Calculated properties

amorphous InGaZnO_x (In/Ga/Zn molar ratio 1/1/4), Zn atom (bonded to 4 O; 2.90 Å from the defect) at an O vacancy with one H 2.9 Å away (charge -1; as H on metal; the missing O was bonded to 4 Zn; the metals nearest to the vacant site are Zn at 1.1 Å, Zn at 1.6 Å, Zn at 2.2 Å, Zn at 3.2 Å and Zn at 3.3 Å) by DFT (r2SCAN) (remark: such values missed their lab check; a learned potential made the glass; metals trap two of the electrons, and in HSE06 such forms are almost never as stable as charge +1; includes a lasting rearrangement of the glass) => ⁶⁷Zn NMR quadrupolar coupling parameter C_Q 19.7 MHz, electric field gradient asymmetry parameter 0.23
amorphous indium zinc oxide with an atomic In:Zn ratio of 1:2, Zn atom (bonded to 5 O; 3.92 Å from the defect) at interstitial H (charge -1; as H on metal; nearest metals Zn at 1.6 Å, In at 1.9 Å, Zn at 2.1 Å, Zn at 2.6 Å and Zn at 3.2 Å) by HSE06 on r2SCAN geometries (remark: such values missed their lab check; a learned potential made the glass; usually not the lowest form at this charge) => ⁶⁷Zn NMR quadrupolar coupling parameter C_Q -12.1 MHz
amorphous indium zinc oxide with an atomic In:Zn ratio of 2:1, Zn atom (bonded to 4 O; 3.72 Å from the defect) at interstitial H (charge -1; as a hydroxyl; nearest metals Zn at 2.4 Å, In at 2.8 Å, In at 2.9 Å, In at 3.0 Å and In at 3.1 Å) by LAK on r2SCAN geometries (remark: such values missed their lab check; a learned potential made the glass; metals trap two of the electrons, and in HSE06 such forms are almost never as stable as charge +1) => ⁶⁷Zn NMR quadrupolar coupling parameter C_Q 16.7 MHz
amorphous InGaZnO_x (In/Ga/Zn molar ratio 4/2/3), Zn atom (bonded to 4 O; 2.33 Å from the defect) at an O vacancy with one H 3.4 Å away (charge -1; as H on metal; the missing O was bonded to 1 In, 1 Ga and 2 Zn; the metals nearest to the vacant site are In at 1.4 Å, In at 2.1 Å, In at 2.1 Å, Zn at 3.0 Å and Ga at 3.4 Å) by HSE06 on r2SCAN geometries (remark: such values missed their lab check; a learned potential made the glass; metals trap two of the electrons, and in HSE06 such forms are almost never as stable as charge +1) => ⁶⁷Zn NMR quadrupolar coupling parameter C_Q 32.1 MHz
amorphous gallium zinc oxide with an atomic Ga:Zn ratio of 2:1, Zn atom (bonded to 4 O; 2.77 Å from the defect) at an O vacancy (charge 0; the missing O was bonded to 2 Ga and 2 Zn; nearest metals Ga at 1.6 Å, Ga at 1.8 Å, Zn at 2.5 Å, Zn at 2.6 Å and Zn at 2.8 Å) by LAK on r2SCAN geometries (remark: such values missed their lab check; a learned potential made the glass) => ⁶⁷Zn NMR quadrupolar coupling parameter C_Q 23.7 MHz
amorphous indium zinc oxide with an atomic In:Zn ratio of 1:3, Zn atom (neighbours O at 1.84, 1.84 and 1.89 Å; nearest metal Zn at 2.90 Å; 2.14 Å from the defect) at an O vacancy (charge +2; the missing O was bonded to 2 In and 2 Zn; nearest metals Zn at 2.1 Å, Zn at 2.5 Å, In at 2.5 Å, Zn at 2.9 Å and In at 2.9 Å) by DFT (r2SCAN) (remark: such values missed their lab check; a learned potential made the glass; includes a lasting rearrangement of the glass) => ⁶⁷Zn NMR quadrupolar coupling parameter C_Q 61.6 MHz, electric field gradient asymmetry parameter 0.16
amorphous InGaZnO_x (In/Ga/Zn molar ratio 5/1/6), Zn atom (bonded to 4 O; 2.81 Å from the defect) at an O vacancy (charge +2; the missing O was bonded to 2 In and 2 Zn; nearest metals Zn at 2.1 Å, In at 2.2 Å, In at 2.6 Å, Zn at 2.8 Å and Zn at 3.1 Å) by LAK on r2SCAN geometries (remark: such values missed their lab check; a learned potential made the glass) => ⁶⁷Zn NMR quadrupolar coupling parameter C_Q 44.9 MHz
amorphous gallium zinc oxide with an atomic Ga:Zn ratio of 5:1, Zn atom (bonded to 4 O; 3.32 Å from the defect) at an O vacancy holding two H (charge +2; as one H on metal and a hydroxyl; the missing O was bonded to 3 Ga; nearest metals Ga at 1.8 Å, Ga at 2.0 Å, Ga at 2.2 Å, Ga at 3.1 Å and Zn at 3.6 Å) by HSE06 on r2SCAN geometries (remark: such values missed their lab check; a learned potential made the glass) => ⁶⁷Zn NMR quadrupolar coupling parameter C_Q -17.7 MHz
amorphous gallium zinc oxide with an atomic Ga:Zn ratio of 1:2, Zn atom (bonded to 4 O; to 3 O without the defect; 2.75 Å from the defect) at interstitial H (charge +1; as a hydroxyl; nearest metals Zn at 2.3 Å, Zn at 2.4 Å, Ga at 2.5 Å, Zn at 2.8 Å and Zn at 3.0 Å) by DFT (r2SCAN) (remark: such values missed their lab check; a learned potential made the glass) => ⁶⁷Zn NMR quadrupolar coupling parameter C_Q 40.3 MHz, electric field gradient asymmetry parameter 0.80
amorphous InGaZnO_x (In/Ga/Zn molar ratio 1/2/1), Zn atom (bonded to 4 O; 2.87 Å from the defect) at interstitial H (charge -1; as a hydroxyl; nearest metals Zn at 2.5 Å, Ga at 2.5 Å, Ga at 2.6 Å, Zn at 2.9 Å and Ga at 3.1 Å) by HSE06 on r2SCAN geometries (remark: such values missed their lab check; a learned potential made the glass; it may ionize in a larger cell; metals trap two of the electrons, and in HSE06 such forms are almost never as stable as charge +1; includes a lasting rearrangement of the glass) => ⁶⁷Zn NMR quadrupolar coupling parameter C_Q -10.1 MHz
amorphous In-Ga-Zn oxide (In:Ga:Zn = 2:1:3), Zn atom (bonded to 3 O and 1 H; to 4 O without the defect; 1.67 Å from the defect) at an O vacancy holding two H (charge +2; as one H on metal and a hydroxyl; the missing O was bonded to 1 Ga and 3 Zn; nearest metals Zn at 1.9 Å, Zn at 2.0 Å, Zn at 2.3 Å, Ga at 3.1 Å and Zn at 3.4 Å) by LAK on r2SCAN geometries (remark: such values missed their lab check; a learned potential made the glass) => ⁶⁷Zn NMR quadrupolar coupling parameter C_Q 11.7 MHz
amorphous In-Ga-Zn oxide (In:Ga:Zn = 1:3:6), Zn atom (bonded to 4 O; 2.60 Å from the defect) at interstitial H (charge -1; as H on metal; nearest metals Zn at 1.6 Å, Zn at 1.8 Å, Zn at 2.6 Å, Ga at 2.9 Å and Ga at 3.4 Å) by HSE06 on r2SCAN geometries (remark: such values missed their lab check; a learned potential made the glass; usually not the lowest form at this charge; includes a lasting rearrangement of the glass; the sign means little, as η is near 1) => ⁶⁷Zn NMR quadrupolar coupling parameter C_Q -36.8 MHz
amorphous gallium zinc oxide with an atomic Ga:Zn ratio of 1:5, Zn atom (neighbours O at 1.93, 1.95 and 2.03 Å; H at 1.64 Å; nearest metal Zn at 2.58 Å; 1.64 Å from the defect) at interstitial H (charge -1; as H on metal; nearest metals Zn at 1.6 Å, Zn at 1.7 Å, Zn at 3.1 Å, Zn at 3.5 Å and Ga at 3.5 Å) by HSE06 on r2SCAN geometries (remark: such values missed their lab check; a learned potential made the glass; usually not the lowest form at this charge; includes a lasting rearrangement of the glass; the sign means little, as η is near 1) => ⁶⁷Zn NMR quadrupolar coupling parameter C_Q 18.3 MHz, electric field gradient asymmetry parameter 0.91
amorphous InGaZnO_x (In/Ga/Zn molar ratio 4/1/1), Zn atom (bonded to 5 O at 1.97 to 2.16 Å), undefected host, quenched structure no. 5 by DFT (r2SCAN) (remark: such values missed their lab check; a learned potential made the glass; the sign means little, as η is near 1) => ⁶⁷Zn NMR quadrupolar coupling parameter C_Q -18.5 MHz, electric field gradient asymmetry parameter 0.94
amorphous indium zinc oxide with an atomic In:Zn ratio of 5:1, Zn atom (bonded to 4 O; to 5 O without the defect; 3.13 Å from the defect) at an O vacancy (charge 0; the missing O was bonded to 4 In; nearest metals In at 1.9 Å, In at 2.3 Å, In at 2.5 Å, In at 2.7 Å and Zn at 3.1 Å) by HSE06 on r2SCAN geometries (remark: such values missed their lab check; a learned potential made the glass; it may ionize in a larger cell) => ⁶⁷Zn NMR quadrupolar coupling parameter C_Q 45.2 MHz
amorphous indium zinc oxide with an atomic In:Zn ratio of 1:5, Zn atom (bonded to 4 O; 3.83 Å from the defect) at interstitial H (charge -1; as a hydroxyl; nearest metals Zn at 2.3 Å, Zn at 2.3 Å, Zn at 2.6 Å, In at 2.6 Å and In at 2.6 Å) by LAK on r2SCAN geometries (remark: such values missed their lab check; a learned potential made the glass; metals trap two of the electrons, and in HSE06 such forms are almost never as stable as charge +1) => ⁶⁷Zn NMR quadrupolar coupling parameter C_Q -14.6 MHz
amorphous gallium zinc oxide with an atomic Ga:Zn ratio of 1:1, Zn atom (bonded to 4 O; 3.95 Å from the defect) at interstitial H (charge -1; as H on metal; nearest metals Zn at 1.6 Å, Zn at 1.8 Å, Ga at 3.1 Å, Ga at 3.1 Å and Zn at 3.3 Å) by LAK on r2SCAN geometries (remark: such values missed their lab check; a learned potential made the glass; usually not the lowest form at this charge) => ⁶⁷Zn NMR quadrupolar coupling parameter C_Q 26.3 MHz
amorphous InGaZnO_x (In/Ga/Zn molar ratio 2/1/2), Zn atom (bonded to 4 O; 2.53 Å from the defect) at two interstitial H from a split H2 (charge 0; as one H on metal and a hydroxyl; the metals nearest to either H are In at 1.9 Å, Zn at 2.4 Å, Zn at 2.4 Å, Zn at 2.5 Å and Zn at 2.5 Å) by LAK on r2SCAN geometries (remark: such values missed their lab check; a learned potential made the glass) => ⁶⁷Zn NMR quadrupolar coupling parameter C_Q 21.8 MHz
amorphous InGaZnO_x (In/Ga/Zn molar ratio 1/3/2), Zn atom (bonded to 4 O; 2.92 Å from the defect) at an O vacancy holding one H (charge -1; as H on metal; the missing O was bonded to 2 Ga and 1 Zn; nearest metals Ga at 1.5 Å, Ga at 1.7 Å, Zn at 2.3 Å, Ga at 3.2 Å and Ga at 3.3 Å) by LAK on r2SCAN geometries (remark: such values missed their lab check; a learned potential made the glass; metals trap two of the electrons, and in HSE06 such forms are almost never as stable as charge +1) => ⁶⁷Zn NMR quadrupolar coupling parameter C_Q 23.0 MHz
amorphous indium zinc oxide with an atomic In:Zn ratio of 1:1, Zn atom (bonded to 4 O; 3.81 Å from the defect) at an O vacancy holding one H (charge +1; as H on metal; the missing O was bonded to 3 In; nearest metals In at 1.9 Å, In at 2.3 Å, In at 2.6 Å, Zn at 3.3 Å and Zn at 3.3 Å) by HSE06 on r2SCAN geometries (remark: such values missed their lab check; a learned potential made the glass; includes a lasting rearrangement of the glass) => ⁶⁷Zn NMR quadrupolar coupling parameter C_Q 35.5 MHz
amorphous InGaZnO_x (In/Ga/Zn molar ratio 2/3/1), Zn atom (bonded to 5 O at 1.92 to 2.39 Å), undefected host, quenched structure no. 4 by HSE06 on r2SCAN geometries (remark: such values missed their lab check; a learned potential made the glass) => ⁶⁷Zn NMR quadrupolar coupling parameter C_Q 21.7 MHz
amorphous InGaZnO_x (In/Ga/Zn molar ratio 1/1/2), Zn atom (bonded to 4 O; 3.07 Å from the defect) at interstitial H (charge +1; as a hydroxyl; nearest metals Zn at 2.3 Å, Zn at 2.4 Å, Ga at 2.8 Å, Zn at 3.1 Å and Ga at 3.2 Å) by LAK on r2SCAN geometries (remark: such values missed their lab check; a learned potential made the glass) => ⁶⁷Zn NMR quadrupolar coupling parameter C_Q 51.3 MHz
amorphous In-Ga-Zn oxide (In:Ga:Zn = 5:1:3), Zn atom (bonded to 5 O; 3.49 Å from the defect) at an O vacancy (charge 0; the missing O was bonded to 2 In and 2 Zn; nearest metals Zn at 1.5 Å, In at 1.9 Å, In at 2.0 Å, Zn at 2.9 Å and Zn at 3.5 Å) by HSE06 on r2SCAN geometries (remark: such values missed their lab check; a learned potential made the glass; the structure isn't a minimum in HSE06) => ⁶⁷Zn NMR quadrupolar coupling parameter C_Q 18.6 MHz
amorphous InGaZnO_x (In/Ga/Zn molar ratio 3/2/1), Zn atom (bonded to 4 O; 2.53 Å from the defect) at interstitial H (charge +1; as a hydroxyl; nearest metals Ga at 2.3 Å, Zn at 2.5 Å, Ga at 2.7 Å, In at 2.7 Å and Ga at 3.0 Å) by DFT (r2SCAN) (remark: such values missed their lab check; a learned potential made the glass) => ⁶⁷Zn NMR quadrupolar coupling parameter C_Q 25.4 MHz, electric field gradient asymmetry parameter 0.68